Task: estimate the r²SCAN+D3(BJ) result for a freestanding sheet of monoclinic WMoS2Se2 (Cm) (5 monolayers).
Answer: ionisation energy 5.20 eV